r²SCAN run on trigonal Mg3Ta6O11 (P-3m1, trigonal), T/K = 600 finished: lattice contribution to the thermal conductivity = 7.5 W m-1 K-1, lattice thermal conductivity κ_pure of isotopically pure material = 7.5 W m-1 K-1, lattice thermal conductivity at a crystallite size of 100 nm = 4.3 W m-1 K-1, phononic thermal diffusivity = 2.3 mm²/s, volumetric specific heat at constant volume = 3.27 MJ/(m³ K), heat-capacity-weighted anharmonic linewidth (% of frequency) = 2.1